{"formula": "second transition state in the aqueous oxidation of the Ge-Si bond of Ge(OH)3-SiH3 (a cluster model of SiGe) by peracetic acid with HF", "case": "3 further explicit waters, etchant at 1 mol/L, its parts already together, multistep oxidation; at this point: Si-F forms and Ge-F breaks", "xc": "B3LYP-D4/C-PCM", "Ge-Si distance (bond to the leaving group) [Å]": 2.384, "magnitude of the imaginary frequency [cm-1]": 118}
{"formula": "the first intermediate in the aqueous cleavage of the Ge-Si bond of Ge(OH)3-SiH3 (a cluster model of SiGe) by OH⁻ with N(CH3)4⁺", "case": "3 further explicit waters, etchant at 1 mol/L, its parts already together, associative path; at this point: adduct", "xc": "B3LYP-D4/C-PCM", "Ge-Si distance (bond to the leaving group) [Å]": 2.407}